At the WC level, cubic MoW3 (Fm-3m) (remark: doubtful: it includes the strain energy of another functional's geometry) shows a mixing energy relative to Mo and W in the Im-3m structure of -5.030 meV/atom.